Computed values

SiI* + H* → HI* + Si* on the silicon-terminated (10-12) surface of NbSi2
functional: harmonic transition-state theory on r²SCAN+rVV10//rev-vdW-DF2
remark: the same calculation in rev-vdW-DF2 missed its lab check on barriers; a pose with a barely broken bond is lower; the saddle is mainly another motion than the bond's breaking
log10 of the forward rate constant in s⁻¹ (200 °C, per site at unit coverages): -9.6
log10 of the forward rate constant in s⁻¹ (300 °C, per site at unit coverages): -5.4
log10 of the forward rate constant in s⁻¹ (400 °C, per site at unit coverages): -2.5

the reaction CH3CH2CH* → CH3CH2C* + H* on Al-terminated θ-CuAl2(001)
functional: harmonic transition-state theory on r²SCAN+rVV10//rev-vdW-DF2
remark: the same calculation in rev-vdW-DF2 missed its lab check on barriers; the surface itself rearranges
log10 of the forward rate constant in s⁻¹ (200 °C): -1.6
log10 of the forward rate constant in s⁻¹ (300 °C): 1.0
log10 of the forward rate constant in s⁻¹ (400 °C): 2.9
log10 of the backward rate constant in s⁻¹ (300 °C, per site at unit coverages): 4.9

the reaction Ir(Cp)* + O* → Ir(cyclo[CCHCHCHCH])* + OH* on Ir(211)
functional: harmonic transition-state theory on RPBE//rev-vdW-DF2
log10 of the forward rate constant in s⁻¹ (200 °C, per site at unit coverages): 0.7
log10 of the forward rate constant in s⁻¹ (300 °C, per site at unit coverages): 2.9
log10 of the forward rate constant in s⁻¹ (400 °C, per site at unit coverages): 4.4
log10 of the backward rate constant in s⁻¹ (300 °C, per site at unit coverages): 5.5

reaction Ru(dmpd)2* → Ru(CH3C(CH)CHC(CH2)CH3)(dmpd)* + H* on Ru(0001) precovered with 7.5 NH per nm², 1.59 nm² cell, dmpd: 2,4-dimethylpentadienyl
functional: harmonic transition-state theory on optB88-vdW//rev-vdW-DF2
remark: the same calculation in rev-vdW-DF2 missed its lab check on clean surfaces' barriers; the barrier may be too high, as the path starts above the reactants' lowest state; may be too fast, as any rise to the separated fragments isn't counted
log10 of the forward rate constant in s⁻¹ (200 °C): 6.1
log10 of the forward rate constant in s⁻¹ (300 °C): 7.2
log10 of the forward rate constant in s⁻¹ (400 °C): 8.0
log10 of the reaction probability per collision from the gas (300 °C, if the layer doesn't block it): -6.2